Computed values

Within r2SCAN, Ti3Hf on amorphous HfO2 (remark: a learned potential made the glass) is found to have a Φm,vac (separated metal slab) of 3.539 eV and a work per unit area to separate the interface without relaxation of 4.091 J/m^2. a largely disordered LuY gate electrode on a-ZrO2 was studied in r2SCAN (remark: a learned potential made the glass), where its Φm,vac (separated metal slab) equals 3.074 eV and its work per unit area to separate the interface without relaxation equals 5.202 J/m^2. Within r2SCAN, crystalline Mo3WN4 on amorphous ZrO2 with 4.5 O/nm² between them (remark: a learned potential made the glass) is found to have a Φm,vac (separated metal slab) of 5.864 eV. Within r2SCAN, a crystalline Au3Pd gate electrode on a-HfO2, interfacial oxygen 7 nm⁻² (remark: a learned potential made the glass) is found to have a Φm,vac (separated metal slab) of 6.437 eV and a work per unit area to separate the interface without relaxation of 2.390 J/m^2. an AuRe gate electrode on a-ZrO2 was studied in r2SCAN (remark: a learned potential made the glass), where its Φm,vac (separated metal slab) equals 4.693 eV and its work per unit area to separate the interface without relaxation equals 0.614 J/m^2. Within r2SCAN, a largely disordered CdPt gate electrode on a-HfO2, interfacial oxygen 4.5 nm⁻² (remark: a learned potential made the glass) is found to have a Φm,vac (separated metal slab) of 5.182 eV. a largely disordered TiZr gate electrode on a-Al2O3, interfacial oxygen 4.5 nm⁻² was studied in r2SCAN (remark: a learned potential made the glass), where its Φm,vac (separated metal slab) equals 3.507 eV. Within r2SCAN, largely disordered AuTl on amorphous HfO2 with 2 O/nm² between them (remark: a learned potential made the glass) is found to have a Φm,vac (separated metal slab) of 4.365 eV and a work per unit area to separate the interface without relaxation of 1.728 J/m^2.